First-principles data

Compound, Symmetry, System, Theory, Remark, Result
Zr5NbC5, C2/m, "(100) surface, 4.9 Å film", DFT (PBEsol), -, D(E) averaged from about 0.2 eV below to about 0.2 eV above EF 0.617 states/eV per atom
InAl5, P4/mmm, "(110) surface, 8.3 Å film", HSE06 hybrid DFT, doubtful, D(E) averaged from about 0.2 eV below to about 0.2 eV above EF 0.351 states/eV per atom
(010) Hf₆CN₅ surface, Cmmm, t_film = 20.4 Å, r2SCAN+rVV10+SOC, -, D(E) averaged from about 0.2 eV below to about 0.2 eV above EF 0.249 states/eV per atom
(112̄0) VScB₄ surface, P6/mmm, t_film = 7.6 Å, HSE12, -, D(E) averaged from about 0.2 eV below to about 0.2 eV above EF 0.230 states/eV per atom
Pd₂YSb, P6₃/mmc, -, r2SCAN+SOC, -, D(E) averaged from about 0.2 eV below to about 0.2 eV above EF 0.582 states/eV per atom
ordered ScTa₀.₅Nb₀.₅Ge, -, "thin film exposing the (001) face, thickness ≈ 15 Å", PBEsol+SOC, -, D(E) averaged from about 0.2 eV below to about 0.2 eV above EF 0.871 states/eV per atom
AuZr₈, I4/mmm, -, HSEsol, -, D(E) averaged from about 0.2 eV below to about 0.2 eV above EF 0.988 states/eV per atom
MgMnSi, P4/nmm, "(100) surface, 5.7 Å film", DFT (PBEsol), -, D(E) averaged from about 0.2 eV below to about 0.2 eV above EF 0.707 states/eV per atom; spin polarization near the Fermi level -20.52 %; highest spin magnetic moment among all atomic sites 2.646 μ_B
Ir2CoPt, P4mm, "(110) surface, 3.8 Å film", DFT (PBEsol), -, D(E) averaged from about 0.2 eV below to about 0.2 eV above EF 1.547 states/eV per atom; spin polarization near the Fermi level -14.69 %; highest spin magnetic moment among all atomic sites 1.658 μ_B
Ga₃Nb₅, -, "thin film exposing the (101) face, thickness ≈ 11 Å", r2SCAN meta-GGA, -, D(E) averaged from about 0.2 eV below to about 0.2 eV above EF 0.803 states/eV per atom
(101̄1) Zn₆Mg₆Ca surface, P6/mmm, t_film = 12.6 Å, optB88-vdW, doubtful, D(E) averaged from about 0.2 eV below to about 0.2 eV above EF 0.363 states/eV per atom
Ni₈Sb, I4/mmm, -, DFT (PBEsol), -, D(E) averaged from about 0.2 eV below to about 0.2 eV above EF 1.417 states/eV per atom; spin polarization near the Fermi level -41.65 %; G_VRH 80.60 GPa; Hill-averaged Young's modulus 214.7 GPa; elastic constant C11 348.5 GPa; elastic constant C12 115.0 GPa